gas-phase reaction MoOBr4 + NH3 → MoOBr3(NH2) + HBr by transition-state theory on ωB97M(2)//ωB97M-V (remark: not checked against measurements; the program warned about an electronic state; the barrier from the reactants' complex may be much higher) -> base-10 logarithm of the per-molecule reaction rate in s⁻¹ at 300 °C and p(co-reactant) = 100 Pa -2.8, base-10 logarithm of the per-molecule reaction rate in s⁻¹ at 400 °C and p(co-reactant) = 100 Pa -2.1
surface of amorphous Al2O3, initially clean, with HCl adsorbed at an areal density of 14.4 nm⁻², 1.11 nm² cell by r2SCAN+rVV10 (remark: a rebuilt layer, which a real surface needn't reach; one patch of a glass that a learned potential made) -> Q_Bader (mean) of added H bound to 1 O 0.63 e, ⟨d(H–O)⟩ for added H bonded to 1 O 0.987 Å